Computed values

r2SCAN gives Ti5Au (P4/mmm) an electronic DOS in a window of about ±0.2 eV centered on the Fermi energy of 1.104 states/eV per atom.